Crystal  Space group  Theory  Cell volume per atom [Å³/atom]
tetragonal CaIr<sub>2</sub>BP  I4mm  optB86b-vdW  14.7